compound	space group	system	theory	remark	result
HfSiO4	I41/amd	Al on Si's site next to N on O's site, charge +1, spin 1/2, about C1 symmetry, nucleus: Hf with 7 O at 2.01 to 2.43 Å and 1 N at 2.15 Å, 2.15 Å from the atom with the most spin	DD-PBE0 on HSE06 geometries	this charge is never the stable one; the isotropic part lacks core polarization	¹⁷⁷Hf Fermi contact hyperfine interaction -14.8 MHz; ¹⁷⁷Hf anisotropic hyperfine parameter b (A∥ = a + 2b) -0.77 MHz
tetragonal TiSrO3	I4/mcm	point defect Cr_Ti, spin-polarized, total moment 2 μB at charge state 0 and 3 μB at charge state -1	HISS	depends on the cell's size; may include a distortion of the host itself; such values missed their lab check	0 K emission peak width (FWHM) for capture of a CBM electron by the 0 charge state 0.63 eV
Hf0.25Zr0.75O2:Ga (Pca2₁, 6.25% cation-site substitution, 1.56% of O sites vacant for charge balance)	-	fully relaxed (zero stress), one Zr23Hf7Ga2O63 SQS realization, single ferroelectric domain, Voigt axes 1 ∥ long lattice vector and 3 ∥ P counted from fluorite	hybrid DFT (HSE06)	not checked against measurements	elastic constant C44 75 GPa; elastic constant C55 55 GPa; elastic constant C66 96 GPa
gaseous Co(NH2)	-	name: amidocobalt	binary-encounter-Bethe (BEB) theory on G0W0 levels//ωB97X-D3(BJ)	not checked against measurements; spin-contaminated	total electron impact ionisation cross-section at 50 eV 7.14 Å²; total electron impact ionisation cross-section at 70 eV 7.67 Å²; total electron impact ionisation cross-section at 100 eV 7.77 Å²; total electron impact ionisation cross-section at 200 eV 6.81 Å²; total electron impact ionisation cross-section at 500 eV 4.48 Å²; total electron impact ionisation cross-section at 1000 eV 2.86 Å²
dissociation of adsorbed Ir(cyclo[CCH2CH2CHCHCH2CH2CH]) into adsorbed Ir and adsorbed cyclo[CCH2CH2CHCHCH2CH2CH] on Ir(111) precovered with 3.9 N per square nanometre	-	1.03 nm² of surface per periodic cell	RPBE//rev-vdW-DF2	the layer rearranges into a higher form than its reference, and a lower one may exist; a lower path may have been missed; DFT didn't follow the whole path; the saddle is mainly another motion than the bond's breaking	reverse Ea relative to isolated adsorbed products 1.55 eV
WC	P-6m2	freestanding NW (wire axis ∥ [2-1-10], D = 1.86 nm), wire stoichiometry W38C38, 76 atoms in the 1D unit cell	PBEsol on rescaled r²SCAN geometries	this method missed its lab check on elements' work functions	work function 4.85 eV
reaction AlH(MeCp)* → AlH* + (MeCp)* on Al-terminated D023-ZrAl3(110)	-	-	rev-vdW-DF2	-	Al-C bond length in the transition state (breaking bond) 2.41 Å; ν‡ (magnitude of the imaginary frequency, fixed slab) 36 1/cm; Bader charge on the adsorbate in the transition state (net) -0.69 e; zero-point energy correction to the forward activation energy -0.04 eV
diffusion of the pair of substitutional Cu and a vacancy on Si sites along the (211) twin boundary in C11b MoSi2	-	-	DFT (PBEsol)	not checked against measurements	[1-20] migration barrier 1.37 eV; [21-5] migration barrier 1.71 eV; lowest-direction migration energy relative to bulk 0.85 eV